{"formula": "VCrCl₆", "case": "sheet, +1.5% in-plane biaxial strain", "xc": "PBE", "work function [eV]": 5.86}